Formula & Functional & Remark & Result \\
\hline
InGaAs (In content 87.5%)/In0.625Al0.1875Ga0.1875As0.875P0.125, pseudomorphic on GaSb(001) & HSE06 + spin-orbit coupling & - & band offset CBM(second layer) − CBM(first layer) 0.305 eV; band offset VBM(first layer) − VBM(second layer) 0.0268 eV; calculated band gap E_g of the first layer 0.218 eV; calculated band gap E_g of the second layer 0.550 eV \\
GaAsP (P content 68.75%)/In0.125Al0.0625Ga0.8125As, pseudomorphic on GaAs(001) & HSE06 + spin-orbit coupling & - & band offset CBM(second layer) − CBM(first layer) -0.260 eV; band offset VBM(first layer) − VBM(second layer) -0.209 eV; calculated band gap E_g of the first layer 1.66 eV; calculated band gap E_g of the second layer 1.19 eV \\
AlGaN (Al content 68.75%)/AlGaN (Al content 31.25%), pseudomorphic on Al0.3125Ga0.6875N(10−10) & HSE06 + spin-orbit coupling & - & band offset CBM(second layer) − CBM(first layer) -0.413 eV; calculated band gap E_g of the first layer 4.51 eV; calculated band gap E_g of the second layer 3.90 eV \\
AlPSb (Sb content 75%)/AlAsSb (Sb content 50%), pseudomorphic on InP(001) & HSE06 + spin-orbit coupling & - & band offset CBM(second layer) − CBM(first layer) 0.0710 eV; band offset VBM(first layer) − VBM(second layer) 0.218 eV; calculated band gap E_g of the first layer 1.28 eV; calculated band gap E_g of the second layer 1.57 eV \\
Al0.0625Ga0.9375N/In0.1875Al0.5Ga0.3125N on GaN(0001) & HSE06 + spin-orbit coupling & - & band offset CBM(second layer) − CBM(first layer) -0.0526 eV; calculated band gap E_g of the first layer 3.35 eV; calculated band gap E_g of the second layer 3.37 eV \\
In0.625Ga0.375P0.625Sb0.375/Cd0.8125Mg0.1875S0.875Te0.125, pseudomorphic on AlAs0.5625Sb0.4375(110) & HSE06 + spin-orbit coupling & this method failed a lab check: barrier for electrons & band offset CBM(second layer) − CBM(first layer) -0.223 eV \\
SiGe (Ge content 75%)/Si, pseudomorphic on Si0.75Ge0.25(110) & HSE06 + spin-orbit coupling & - & band offset CBM(second layer) − CBM(first layer) -0.284 eV; band offset VBM(first layer) − VBM(second layer) 0.689 eV; calculated band gap E_g of the first layer 0.647 eV; calculated band gap E_g of the second layer 1.05 eV \\
GaAsSb (Sb content 50%)/InGaAs (In content 50%), pseudomorphic on GaAs0.5Sb0.5(001) & HSE06 + spin-orbit coupling & - & band offset CBM(second layer) − CBM(first layer) -0.453 eV; band offset VBM(first layer) − VBM(second layer) 0.360 eV; calculated band gap E_g of the first layer 0.754 eV; calculated band gap E_g of the second layer 0.661 eV \\